{"compound": "Mo2Zr2C3", "space_group": "C2/m", "system": "(31-1) face", "method": "r²SCAN", "vacuum work function [eV]": 3.74}
{"compound": "Sn2CaBa2N2", "space_group": "P21/m", "system": "(110) face", "method": "r²SCAN", "vacuum work function [eV]": 3.32}
{"compound": "Y4TeS2", "space_group": "R-3m", "system": "(01-15) face", "method": "r2SCAN+rVV10", "vacuum work function [eV]": 2.94}
{"compound": "Ir2ThGe2", "space_group": "P4/nmm", "system": "(100) face", "method": "r²SCAN", "vacuum work function [eV]": 4.17}
{"compound": "InLa2Te", "space_group": "Fm-3m", "system": "(111) face", "method": "r²SCAN", "vacuum work function [eV]": 3.43}
{"compound": "Hf4C2N", "space_group": "C2/m", "system": "(101) face", "method": "r²SCAN", "vacuum work function [eV]": 3.14}
{"compound": "Zr2Se3", "space_group": "C2/m", "system": "(131) face", "method": "r²SCAN", "vacuum work function [eV]": 3.88}
{"compound": "Zr2Co2Pb", "space_group": "P4/mbm", "system": "(110) surface", "method": "r²SCAN", "vacuum work function [eV]": 4.05}
{"compound": "Au5Cu4", "space_group": "I4/mmm", "system": "(411) face", "method": "r²SCAN", "vacuum work function [eV]": 4.92}
{"compound": "ZnHf2N", "space_group": "P63/mmc", "system": "(10-11) face", "method": "r2SCAN+rVV10", "vacuum work function [eV]": 3.84}
{"compound": "Ni5GaAl2", "space_group": "Cmmm", "system": "(110) surface, no spin", "method": "r²SCAN", "vacuum work function [eV]": 4.75}
{"compound": "Cd8Ag3Ba3", "space_group": "Immm", "system": "(100) face", "method": "r²SCAN", "vacuum work function [eV]": 3.22}
{"compound": "Hf2CBi", "space_group": "R-3m", "system": "(0001) surface", "method": "r²SCAN", "vacuum work function [eV]": 4.83}
{"compound": "RuSc3C4", "space_group": "Immm", "system": "(101) face", "method": "r²SCAN", "vacuum work function [eV]": 2.82}
{"compound": "HfZr3N2", "space_group": "Amm2", "system": "(010) surface", "method": "r²SCAN", "vacuum work function [eV]": 3.32}
{"compound": "Ti4O5", "space_group": "I4/m", "system": "(001) face", "method": "r²SCAN", "vacuum work function [eV]": 2.01}
{"compound": "Cu2YGe2", "space_group": "I4/mmm", "system": "(116) face", "method": "r2SCAN+rVV10", "vacuum work function [eV]": 4.09}
{"compound": "ScSiH", "space_group": "Cmcm", "system": "(130) face", "method": "r²SCAN", "vacuum work function [eV]": 4.13}
{"compound": "Ga3ZnLa", "space_group": "I4mm", "system": "(100) face", "method": "r²SCAN", "vacuum work function [eV]": 3.93}
{"compound": "Rh3Sc2Ge5", "space_group": "C2/c", "system": "(010) face", "method": "GGA-PBEsol", "vacuum work function [eV]": 4.55}
{"compound": "BiTeSe3", "space_group": "P21/m", "system": "(113) face", "method": "r2SCAN+rVV10", "vacuum work function [eV]": 4.40}
{"compound": "half-Heusler PdMgSb", "system": "(100) face", "method": "GGA-PBEsol", "vacuum work function [eV]": 4.34}
{"compound": "HfAg3Te4", "space_group": "P-43m", "system": "(110) face", "method": "r²SCAN", "vacuum work function [eV]": 5.19}
{"compound": "Fe5B2", "space_group": "C2/c", "system": "(20-1) face", "method": "r2SCAN+rVV10", "vacuum work function [eV]": 4.80}
{"compound": "ScFeCo2", "space_group": "Fm-3m", "system": "(331) surface", "method": "r²SCAN", "vacuum work function [eV]": 3.78}
{"compound": "CoV3", "space_group": "Pm-3n", "system": "(110) face, non-spin-polarized", "method": "r²SCAN", "vacuum work function [eV]": 4.10}
{"compound": "InZnAg3", "space_group": "P-1", "system": "(112) face", "method": "r²SCAN", "vacuum work function [eV]": 4.31}
{"compound": "iron monoboride (FeB)", "space_group": "Cmcm", "system": "(111) face", "measured": "FeB (Pnma): work function 3.6 eV", "method": "r²SCAN", "vacuum work function [eV]": 5.03}
{"compound": "AlIr3Sc2", "space_group": "Cmmm", "system": "(131) face", "method": "r²SCAN", "vacuum work function [eV]": 4.35}
{"compound": "CuAl2-type NiTa2", "system": "(112) face, non-spin-polarized", "method": "r²SCAN", "vacuum work function [eV]": 4.30}
{"compound": "chromium(III) telluride (Cr2Te3)", "space_group": "P-31c", "system": "(11-20) face", "method": "r²SCAN", "vacuum work function [eV]": 5.31}
{"compound": "UIr2Si2", "space_group": "I4/mmm", "system": "(103) surface", "method": "r²SCAN", "vacuum work function [eV]": 4.04}